LaEr2Al (P4/mmm) by DFT-PBEsol => net magnetic moment μ 1.2 μB per atom
CuIrS2 (P2_1/m) by DFT-PBEsol (remark: doubtful) => orientationally averaged effective hole mass (harmonic average) 0.782 m₀
SrSb2Sc2O7 (R32) by AM05 (remark: doubtful: it includes the strain energy of another functional's geometry) => ΔEf -2.4 eV/atom
LiYS2 (P-3m1) by DFT-PBEsol => bulk modulus 48 GPa
ZnAl4As4S (R3m) by DFT (r2SCAN) => mass density 3.763 g/cc, ⟨dNN⟩ 2.402 angstrom, lattice parameter a 3.987 angstrom, unit cell dimension c 48.57 angstrom, avg. NN distance at the Al site (4 neighbors) 2.438 angstrom
BaSrAuP (F-43m) by LMBJ => orientationally averaged effective hole mass (harmonic average) 0.300 m₀
La6As2SbBi3 (C2/m) by hybrid DFT (HSE06) => DOS near EF (about ±0.4 eV) 0.108 states/eV per atom
La6Sb3Se2S (C2/m), +1.5% uniaxial strain along [010] by hybrid DFT (HSE06) => volume per atom 32 Å3/atom